First-principles data

the reaction Mo(acac)3* + H* → Mo(acac)2* + Hacac* on Mo(110) (Hacac: acetylacetone (enol), acac: acetylacetonate) was studied in harmonic transition-state theory on r2SCAN+rVV10//rev-vdW-DF2 (remark: the same calculation in rev-vdW-DF2 missed its lab check on barriers; the saddle is only one stage's, and another may be higher; a much lower path may exist; DFT didn't follow the whole path), where its log10 of the forward rate coefficient in s⁻¹ per surface site at 200 °C, for unit coverages of the reactants equals -12.6, its log10 of the forward rate coefficient in s⁻¹ per surface site at 300 °C, for unit coverages of the reactants equals -7.9, its log10 of the forward rate coefficient in s⁻¹ per surface site at 400 °C, for unit coverages of the reactants equals -4.5 and its lg(k_rev/s⁻¹) at 300 °C, site-normalised, unit coverages equals -4.9.